Computed values

- tetragonal NaSbTe2 (No. 123): PBE (remark: doubtful) near-Fermi-level density of states (DOS, window half-width ≈ 0.2 eV) 0.378 states/eV per atom
- L11 CuNi (No. 166): PBE (remark: doubtful) near-Fermi-level density of states (DOS, window half-width ≈ 0.2 eV) 0.881 states/eV per atom, spin polarization P close to the Fermi level -23.04 %, maximum site-projected spin moment 0.168 μB